We ran harmonic transition-state theory on RPBE//rev-vdW-DF2 on CH3CH2OH(a) → CH3CHOH(a) + H(a) on the Ru(0001) surface with a preadsorbed chlorine density of 5.9 atoms/nm² (surface cell area 1.02 nm²) (remark: any barrier to entering the layer is left out) and found that its log10 of the reactive sticking coefficient at 300 °C, neglecting site blocking by the layer is -13.5.

We ran harmonic transition-state theory on r²SCAN+rVV10//rev-vdW-DF2 on the reaction MoOCl4* → MoOCl3* + Cl* on Mo(321) precovered with 7.2 CH3 per nm² (1.11 nm² cell) (remark: the same calculation in rev-vdW-DF2 missed its lab check on clean surfaces' barriers; the saddle has no imaginary mode on a rigid slab; the layer rearranges into a higher form than its reference, and a lower one may exist; the search may have missed a lower arrangement of the layer; any barrier to entering the layer is left out; may be too fast, as any rise to the separated fragments isn't counted) and found that its log10 of the reactive sticking coefficient at 300 °C, neglecting site blocking by the layer is 0.0.

When RhH(CO)4* dissociation to Rh(CO)4* + H* on CO/Rh(111) with 7.9 CO species/nm² (surface cell area 1.01 nm²) is calculated with harmonic transition-state theory on optB88-vdW//rev-vdW-DF2 (remark: the same calculation in rev-vdW-DF2 missed its lab check on clean surfaces' barriers; only an estimate, as no saddle converged; may be too fast, as any rise to the separated fragments isn't counted), the log10 of the reactive sticking coefficient at 300 °C, neglecting site blocking by the layer is 0.0.

When the reaction CH3OH* → CH3O* + H* on Ir(111) precovered with 2.9 PF3 per nm² (1.03 nm² cell) is calculated with harmonic transition-state theory on optB88-vdW//rev-vdW-DF2 (remark: the same calculation in rev-vdW-DF2 missed its lab check on clean surfaces' barriers; any barrier to entering the layer is left out), the log10 of the reactive sticking coefficient at 300 °C, neglecting site blocking by the layer is -3.4.